Simulation summary

Q: What does PBE0-D3(BJ) on r2SCAN+rVV10 geometries give for the reaction Ti-O + H2O → Ti-OH + H-O of one molecule with one Ti-O bond in TiSi2O6 glass (at a representative 1.79 Å Ti–O bond, with the attacked Ti coordinated by 4 O, and the leaving O by 1 Si and 1 Ti at 165° to that bond) (remark: a learned potential made the glass; the attacked bond doesn't fully break)?
A: The calculated transition-state band gap at Γ is 5.83 eV and the calculated zone-center band gap of the reacted supercell is 5.75 eV.

Q: What does PBE0-D3(BJ) on r2SCAN+rVV10 geometries give for the reaction P=O + H2O → P(OH)-OH of one molecule with one P=O bond in borophosphosilicate glass with three B and two P to 14 Si (modelled as Si28B6P4O75) (at one 1.46 Å bond picked for a low transition state, with the attacked P bonded to 4 O, and the double bond's O to 1 P) (remark: the glass is a bond-switching model)?
A: The calculated gamma-point energy gap of the simulation cell before exposure to the molecule is 7.63 eV, the calculated Γ-point band gap of the supercell in the pre-reaction complex is 7.73 eV and the calculated zone-center band gap of the reacted supercell is 7.54 eV.

Q: What does PBE0-D3(BJ) on r2SCAN+rVV10 geometries give for the reaction P=O + HF → P(F)-OH of one molecule with one P=O bond in Si32P4O74 supercell representing PSG with Si/P = 8 (at one 1.45 Å P=O bond of the attacked PO4 unit, selected for low transition-state energy, the doubly bonded O bound to 1 P) (remark: the glass is a bond-switching model; the highest of 2 saddles)?
A: The calculated transition-state band gap at Γ is 7.97 eV.

Task: estimate the PBE0-D3(BJ) on r2SCAN+rVV10 geometries result for the reaction Si-C + H2S → Si-SH + H-C of one molecule with one Si-C bond in hydrogenated a-SiCN containing 39 atom % H (Si36N22C28H54 supercell) (for one 1.85 Å bond taken as typical, with C (coordinated to 1 H and 3 Si, at 106°, 110° and 116° to the bond) displaced from the attacked Si (coordinated to 1 H, 1 N and 2 C)) (remark: the glass is a bond-switching model).
Answer: calculated gamma-point energy gap of the simulation cell before exposure to the molecule 5.67 eV, calculated Γ-point band gap of the supercell in the pre-reaction complex 5.67 eV, calculated transition-state band gap at Γ 4.91 eV and calculated zone-center band gap of the reacted supercell 5.70 eV

Task: estimate the PBE0-D3(BJ) on r2SCAN+rVV10 geometries result for the reaction Hf-O + NH3 → Hf-NH2 + H-O of one molecule with one Hf-O bond in amorphous HfSiO4 (at one 2.07 Å bond picked as typical, with the attacked Hf bonded to 6 O, and the leaving O to 1 Si and 2 Hf at angles of 100° and 141° to the bond) (remark: a learned potential made the glass; the attacked bond doesn't fully break).
Answer: calculated transition-state band gap at Γ 5.06 eV and calculated zone-center band gap of the reacted supercell 6.27 eV

Q: What does PBE0-D3(BJ) on r2SCAN+rVV10 geometries give for the reaction Si-Si + NH3 → Si-NH2 + H-Si of one molecule with one Si-Si bond in amorphous SiOₓ with x = 1.5 (modelled as Si44O66) (at one 2.33 Å bond picked as typical, with the attacked Si bonded to 3 O and 1 Si, and the leaving Si to 1 O and 3 Si at angles of 104°, 108° and 114° to the bond) (remark: the glass is a bond-switching model; the highest of 2 saddles)?
A: The calculated transition-state band gap at Γ is 4.70 eV.

Task: estimate the PBE0-D3(BJ) on r2SCAN+rVV10 geometries result for the reaction Si-O + HBr → Si-Br + H-O of one molecule with one Si-O bond in porous OSG (SiCOH) network of composition Si27C18O45H54 with three Si atoms for every two methyl groups (scission of a representative 1.61 Å bond, with 4 O around the attacked silicon and 2 Si subtending 143° at the leaving oxygen) (remark: the glass is a bond-switching model).
Answer: calculated gamma-point energy gap of the simulation cell before exposure to the molecule 7.70 eV, calculated Γ-point band gap of the supercell in the pre-reaction complex 7.52 eV and calculated zone-center band gap of the reacted supercell 7.56 eV

Q: What does r2SCAN+rVV10 give for the reaction La-O + HF → La-F + H-O of one molecule with one La-O bond in La2O3 glass (one typical site with d(La–O) = 2.39 Å, CN(attacked La) = 6 O, CN(leaving O) = 4 La, ∠La–O–La = 91°, 99° and 159° to this bond) (remark: a learned potential made the glass)?
A: The calculated gamma-point energy gap of the simulation cell before exposure to the molecule is 3.77 eV.

Task: estimate the PBE0-D3(BJ) on r2SCAN+rVV10 geometries result for the reaction In-O + H2O → In-OH + H-O of one molecule with one In-O bond in amorphous InGaZnO4 (at one 2.13 Å bond picked for a low transition state, with the attacked In bonded to 5 O, and the leaving O to 1 Ga and 2 In at angles of 94° and 120° to the bond) (remark: a learned potential made the glass; the attacked bond doesn't fully break).
Answer: calculated transition-state band gap at Γ 3.37 eV and calculated zone-center band gap of the reacted supercell 3.39 eV

Q: What does PBE0-D3(BJ) on r2SCAN+rVV10 geometries give for the reaction Si-O + H2O → Si-OH + H-O of one molecule with one Si-O bond in ordinary-density a-SiO2 constructed with a bond-switching algorithm (single 1.62 Å bond picked for low TS energy, attacked Si 4-fold coordinated by O, leaving O 2-fold coordinated by Si, bond angle at that O 122°) (remark: the glass is a bond-switching model; the attacked bond doesn't fully break)?
A: The calculated transition-state band gap at Γ is 8.06 eV and the calculated zone-center band gap of the reacted supercell is 7.68 eV.

Q: What does PBE0-D3(BJ) on r2SCAN+rVV10 geometries give for the reaction Si-Si + HF → Si-F + H-Si of one molecule with one Si-Si bond in a-Si:H with 10 at.% H (H12Si108 model) (at one representative 2.36 Å bond, attacked Si coordinated to 4 Si, leaving Si coordinated to 4 Si at 88°, 102° and 111° to that bond) (remark: a learned potential made the glass)?
A: The calculated gamma-point energy gap of the simulation cell before exposure to the molecule is 2.23 eV, the calculated Γ-point band gap of the supercell in the pre-reaction complex is 2.29 eV and the calculated zone-center band gap of the reacted supercell is 1.81 eV.

Task: estimate the PBE0-D3(BJ) on r2SCAN+rVV10 geometries result for the reaction Al-O + HBr → Al-Br + H-O of one molecule with one Al-O bond in Al2O3 glass (one scissile bond of 1.88 Å selected for a low-lying transition state, with 5 O around the target Al and 3 Al around the leaving O, whose other bonds are at 94° and 131° to it) (remark: a learned potential made the glass; the molecule falls apart with no barrier; the attacked bond doesn't fully break).
Answer: calculated zone-center band gap of the reacted supercell 6.14 eV

Q: What does PBE0-D3(BJ) on r2SCAN+rVV10 geometries give for the reaction Hf-N + HF → Hf-F + H-N of one molecule with one Hf-N bond in amorphous Hf2Si2O5N2 (at one 2.22 Å bond picked as typical, with the attacked Hf bonded to 3 O and 4 N, and the leaving N to 4 Hf at angles of 94°, 112° and 113° to the bond) (remark: a learned potential made the glass; the molecule splits at another bond first; the attacked bond doesn't fully break)?
A: The calculated zone-center band gap of the reacted supercell is 4.63 eV.

Task: estimate the PBE0-D3(BJ) on r2SCAN+rVV10 geometries result for the reaction Zr-O + HF → Zr-F + H-O of one molecule with one Zr-O bond in amorphous Zr2Al2O7 (at one 2.22 Å bond picked for a low product, with the attacked Zr bonded to 7 O, and the leaving O to 3 Zr at angles of 87° and 104° to the bond) (remark: a learned potential made the glass; the molecule splits at another bond first).
Answer: calculated zone-center band gap of the reacted supercell 6.22 eV

Q: What does r2SCAN+rVV10 give for the reaction Si-CH3 + NH3 → Si-NH2 + CH4 of one molecule with one Si-CH3 bond in hydrogenated amorphous SiC with 42 atomic percent hydrogen (simulated as Si40C44H60) (a single bond of length 1.85 Å selected for low TS energy, target Si bound to 4 C, departing C bound to 3 H plus 1 Si at 105°, 111° and 116° from the bond) (remark: the glass is a bond-switching model)?
A: The calculated gamma-point energy gap of the simulation cell before exposure to the molecule is 3.16 eV, the calculated Γ-point band gap of the supercell in the pre-reaction complex is 3.14 eV, the calculated transition-state band gap at Γ is 3.10 eV and the calculated zone-center band gap of the reacted supercell is 3.15 eV.

Q: What does PBE0-D3(BJ) on r2SCAN+rVV10 geometries give for the reaction Ge-S + HF → Ge-F + H-S of one molecule with one Ge-S bond in GeS2 glass (single 2.35 Å bond picked for low TS energy, attacked Ge 2-fold coordinated by S, leaving S 2-fold coordinated by Ge, bond angle at that S 83°) (remark: a learned potential made the glass)?
A: The calculated gamma-point energy gap of the simulation cell before exposure to the molecule is 3.29 eV and the calculated Γ-point band gap of the supercell in the pre-reaction complex is 3.38 eV.